Computed values

* Si2N2O (space group Cmc21), F on O's site next to a vacancy of Si, charge -2, spin 1/2, about C1 symmetry: PBEsol on HSE06 geometries total fluorine spin population 0.00 electrons, total nitrogen spin population 0.95 electrons, total oxygen spin population 0.01 electrons, total silicon spin population 0.04 electrons
* F-doped amorphous In-Zn-O (one F_O, In:Zn = 2:1), O site originally coordinated by three In (2.11, 2.14, 2.16 Å) and one Zn (2.39 Å), E_F at the CBM, referenced to ½F2 and ½O2: HSE06 (relaxed in HSE06) (remark: a learned potential made the glass; not checked against measurements; one site in one model; includes a lasting rearrangement of the glass) formation energy at charge -1 0.00 eV
* Ru(0001) (clean surface), reaction C6H15O3Si* + H2 → Si(nPr)(OMe)3 + H* at a full inhibitor layer of trimethoxy(propyl)silane (bound by Si(nPr)(OMe)3 → SiC6H15O3* + ½ H2; 1.9 per nm²), 1.57 nm² supercell, gas pressure 10 Pa: transition-state theory on r²SCAN+rVV10 (remark: this method missed its lab check on layers' densities and losses; a barrierless path may exist; a higher saddle may lie on the way; the adsorbed molecule has a nearly broken bond; the loss may only thin the layer; the reference surface relaxed to a lower form) log10 of the site-normalized net reaction rate in s⁻¹ at 150 °C, with competing channels neglected 1.1, log10 of the site-normalized net reaction rate in s⁻¹ at 250 °C, with competing channels neglected 4.2, log10 of the site-normalized net reaction rate in s⁻¹ at 350 °C, with competing channels neglected 4.9, log10 of the site-normalized net reaction rate in s⁻¹ at 450 °C, with competing channels neglected 4.9
* Si dangling bond with one Ge, one O and one Si neighbour near the interface of HfO2/SiO2 on (001)-oriented Si0.75Ge0.25 strained to Si, 0.6 Å into the Si0.75Ge0.25 from interface 1, the upper (001) face of Si0.75Ge0.25 against SiO2, total charge 0, reaction: Si-H + H2O → Si-OH + H2: hybrid DFT (HSE06) (remark: one path at one site in one model; the molecule starts bonded to another atom; not checked against measurements) initial-state energy relative to the isolated neutral passivated site and gas-phase H2O -1.46 eV